Simulation summary

compound; method; remark; result
crystalline Mo3Ru on amorphous ZrO2 with 7 O/nm² between them; r²SCAN; "a learned potential made the glass; this method failed its lab check"; effective work function 4.440 eV
a-Al₂O₃ with a crystalline ZrAlN₂ overlayer, interfacial oxygen 4.5 nm⁻²; r²SCAN; "a learned potential made the glass; this method failed its lab check"; effective work function 3.986 eV
a-Al₂O₃ with a crystalline Al₃Ti overlayer; r²SCAN; "a learned potential made the glass; this method failed its lab check"; effective work function 3.501 eV
a-SiO₂ with an Ir₃Ta overlayer; r²SCAN; a learned potential made the glass; "effective work function 4.742 eV; work function of the parted electrode 4.728 eV; unrelaxed work of separation 1.235 J/m²"
a-ZrO₂ with a Ru₃Co overlayer; r²SCAN; "a learned potential made the glass; this method failed a lab check: effective work function on HfO₂"; effective work function 4.478 eV
largely disordered Tl3Mg on amorphous ZrO2 with 7 O/nm² between them; r²SCAN; "a learned potential made the glass; this method failed its lab check"; effective work function 4.816 eV
crystalline IrNi on amorphous HfSiO4 with 4.5 O/nm² between them; r²SCAN; "a learned potential made the glass; this method failed its lab check"; effective work function 5.720 eV
PbRu on amorphous SiO2; r²SCAN; a learned potential made the glass; "effective work function 4.069 eV; work function of the parted electrode 3.951 eV; unrelaxed work of separation 0.082 J/m²"
a-ZrO₂ with a crystalline W₃Hf overlayer, interfacial oxygen 2 nm⁻²; r²SCAN; "a learned potential made the glass; this method failed its lab check"; effective work function 3.870 eV
Fe3Hf on amorphous ZrO2; r²SCAN; "a learned potential made the glass; this method failed a lab check: effective work function on HfO₂"; effective work function 3.881 eV
a-Al₂O₃ with a crystalline WN overlayer, interfacial oxygen 2 nm⁻²; r²SCAN; "a learned potential made the glass; this method failed its lab check"; effective work function 4.414 eV
Bi3Hf on amorphous HfO2; r²SCAN; "a learned potential made the glass; this method failed a lab check: effective work function on HfO₂"; effective work function 3.804 eV